First-principles data

Compound; Space group; System; Method; Remark; Result
Rb2Pt3S4; Fmmm; -1% biaxial strain in the (001) plane; DFT-PBEsol; -; "harmonic mean of the directional hole effective masses 1.068 m₀; strain energy 1.523 meV atom⁻¹; avg. in-plane stress (+ = tension) -0.941 GPa"
C6I6; P21/c; -; r2SCAN+D3(BJ); -; harmonic mean of the directional hole effective masses 1.589 m₀
orthorhombic AlRbS₂; Ama2; -; TASK; doubtful; harmonic mean of the directional hole effective masses 2.643 m₀
monoclinic C₄MnNS₅; C2/c; P = 4 GPa; r2SCAN+rVV10; -; harmonic mean of the directional hole effective masses 0.988 m₀
trigonal BeCaPH; P3m1; -; TASK; -; harmonic mean of the directional hole effective masses 0.491 m₀
monoclinic ordered H₃In₀.₅Ga₀.₅NF₃; Cm; -; DFT (LDA); doubtful; harmonic mean of the directional hole effective masses 4.563 m₀
K2PdHg2Cl8; C2/m; +3% biaxial strain in the (100) plane; GLLB-SC; doubtful; harmonic mean of the directional hole effective masses 4.289 m₀
tetragonal HgPbSe₂; I-42d; -; vdW-DF3-opt2; -; harmonic mean of the directional hole effective masses 0.942 m₀
rhombohedral Al₄B₃P₃As₄; R3m; +0.75% strain applied along the [0001] axis; DFT-PBEsol; doubtful: the gap is so narrow that the bands may be inverted; harmonic mean of the directional hole effective masses 0.277 m₀
rhombohedral Ti₂ZrAl₄O₁₂; R-3; +1.5% strain applied along the [11-20] axis; DFT-r2SCAN; -; "harmonic mean of the directional hole effective masses 1.381 m₀; strain energy 2.067 meV atom⁻¹; uniaxial normal stress (compression negative) 4.733 GPa"
monoclinic bismuth orthoniobate; C2/c; -; DFT-PBEsol; -; harmonic mean of the directional hole effective masses 0.687 m₀
montroydite (HgO); Pnma; -1.6% uniaxial strain along [010]; optB88-vdW; doubtful; harmonic mean of the directional hole effective masses 1.273 m₀